With DFT-PBEsol, we obtain for ditantalum silicide (space group I4/mcm, No. 140) (biaxially strained by +2% in the (100) plane) (remark: doubtful: it includes the strain energy of another functional's geometry) a strain energy per atom of 2.505 meV atom⁻¹.
Calculations on LiSc₂Ga₂ (space group P4/mbm, No. 127) (biaxially strained by +1.2% in the (100) plane) with PET-OMat-S (machine-learned potential) yield a strain energy per atom of 1.440 meV atom⁻¹ and an average in-plane stress (tensile positive) of 0.924 GPa.